Simulation summary

PBEsol ΔSCF on r2SCAN+rVV10 geometries run on bare (110)-oriented surface of rutile-structured TiO2, surface Ti atom (bonded to 5 O, and to C of the adsorbate; 0.9 Å below the adsorbate-free surface's top heavy atom) beside the adsorbed product of the step ZnEt2 → ZnEt* + Et*, coverage 0.87 per nm² (remark: its lab check passed, but had no case like this; the product may have lower forms; less sure, as electrons probably drifted into a level that the hole pulls down; less sure for a transition metal in a compound) finished: XPS chemical shift of Ti 2p3/2 from the substrate component = -0.41 eV